## Al₃Ni₂ (P-3m1, trigonal), D5_13, shear on the (11-20) plane in the [0001] direction, remaining stresses relaxed to zero
RPBE results
remark: the indices depend on the axes' setting, which may be turned 180° about c from the usual one
true shear stress (at 1.4% shear strain): 1.19 GPa
true shear stress (at 3.5% shear strain): 2.94 GPa
true shear stress (at 7% shear strain): 5.70 GPa
true shear stress (at 10.5% shear strain): 8.13 GPa
true shear stress (at 14% shear strain): 10.1 GPa
true shear stress (at 17.5% shear strain): 11.4 GPa

## Si₂Zr (Cmcm, orthorhombic), C49 structure, axes c < a < b, in shear on (010) along [001], other stresses relaxed
r2SCAN results
true shear stress (at 1.4% shear strain): 1.54 GPa
true shear stress (at 3.5% shear strain): 3.84 GPa
true shear stress (at 7% shear strain): 7.61 GPa
true shear stress (at 10.5% shear strain): 11.1 GPa
true shear stress (at 14% shear strain): 14.0 GPa
true shear stress (at 15.8% shear strain): 14.9 GPa

## HfC (Fm-3m), in shear on (111) along [11-2], other stresses relaxed
RPBE results
remark: past the first instability in r2SCAN
true shear stress (at 42% shear strain): 49.5 GPa
true shear stress (at 45.5% shear strain): 48.8 GPa
true shear stress (at 49% shear strain): 47.4 GPa

## CoSi₂ (Fm-3m, cubic), C1 fluorite lattice, fully relaxed shear along [1-10] on the (110) plane
RPBE results
true shear stress (at 1.4% shear strain): 0.59 GPa
true shear stress (at 3.5% shear strain): 1.46 GPa
true shear stress (at 7% shear strain): 2.93 GPa
true shear stress (at 10.5% shear strain): 4.48 GPa
true shear stress (at 14% shear strain): 6.02 GPa
true shear stress (at 17.5% shear strain): 7.56 GPa

## RuSi (Pm-3m, cubic), relaxed shear on the (110) plane in the [001] direction at a fixed hydrostatic pressure of −2 GPa, stress and strain measured from equilibrium at that pressure
PBEsol results
remark: past the first instability in r2SCAN
true shear stress (at 35% shear strain): 16.3 GPa
true shear stress (at 38.5% shear strain): 16.1 GPa

## Al₂Pt (Fm-3m, cubic), C1 fluorite lattice, fully relaxed shear along [1-10] on the (110) plane
PBEsol results
remark: past the peak, where the crystal may have given way; past the first instability in r2SCAN
true shear stress (at 43.8% shear strain): 14.3 GPa

## Sn (I4₁/amd, tetragonal), white-tin-type structure, (110)[001] shear, other stresses relaxed
PBEsol results
true shear stress (at 1.4% shear strain): 0.34 GPa
true shear stress (at 3.5% shear strain): 0.82 GPa
true shear stress (at 7% shear strain): 1.48 GPa

## AlN (P63mc), ordered alloy with Sb on 1 of 8 N sites, wurtzite structure, neutral Al8N7Sb cell of symmetry P3m1, in shear on (10-10) along [-12-10], other stresses relaxed
PBEsol results
true shear stress (at 1.4% shear strain): 1.12 GPa
true shear stress (at 3.5% shear strain): 2.78 GPa
true shear stress (at 7% shear strain): 5.30 GPa
true shear stress (at 10.5% shear strain): 7.21 GPa
true shear stress (at 14% shear strain): 8.15 GPa
true shear stress (at 15.8% shear strain): 8.25 GPa

## Ru (Fm-3m, cubic), pure shear stress on the (001) plane in the [110] direction
PBEsol results
remark: past the first instability in r2SCAN
true shear stress (at 7% shear strain): 18.0 GPa
true shear stress (at 10.5% shear strain): 25.6 GPa
true shear stress (at 14% shear strain): 31.6 GPa
true shear stress (at 17.5% shear strain): 35.9 GPa
true shear stress (at 21% shear strain): 38.0 GPa
true shear stress (at 24.5% shear strain): 37.0 GPa

## CoFe (Pm-3m), in shear on (112) along [-1-11], other stresses relaxed
PBEsol results
true shear stress (at 1.4% shear strain): 0.99 GPa
true shear stress (at 3.5% shear strain): 2.34 GPa
true shear stress (at 7% shear strain): 4.30 GPa
true shear stress (at 10.5% shear strain): 5.69 GPa
true shear stress (at 14% shear strain): 6.48 GPa
true shear stress (at 17.5% shear strain): 6.63 GPa

## CW (P-6m2, hexagonal), WC-type, (11-20)[0001] shear, other stress components relaxed
RPBE results
true shear stress (at 1.4% shear strain): 4.08 GPa
true shear stress (at 3.5% shear strain): 10.1 GPa
true shear stress (at 7% shear strain): 19.5 GPa
true shear stress (at 10.5% shear strain): 27.7 GPa
true shear stress (at 14% shear strain): 33.8 GPa
true shear stress (at 17.5% shear strain): 37.1 GPa

## FLi (Fm-3m, cubic), pure shear stress on the (001) plane in the [110] direction
RPBE results
true shear stress (at 17.5% shear strain): 7.12 GPa
true shear stress (at 19.2% shear strain): 7.06 GPa
true shear stress (at 21% shear strain): 6.58 GPa